{"compound": "AuWSbO6", "space_group": "C2221", "method": "r2SCAN+U", "atomic volume [Å3/atom]": 13.4}
{"compound": "inverse spinel nickel gallium oxide", "space_group": "P4_122, No. 91", "method": "r2SCAN", "atomic volume [Å3/atom]": 10.1}
{"compound": "NaSc24Sb6N21", "space_group": "P-31m, No. 162", "method": "r2SCAN", "atomic volume [Å3/atom]": 14.5}
{"compound": "CaSnS2", "space_group": "R-3m, No. 166", "method": "HSE06+D3", "atomic volume [Å3/atom]": 23.2}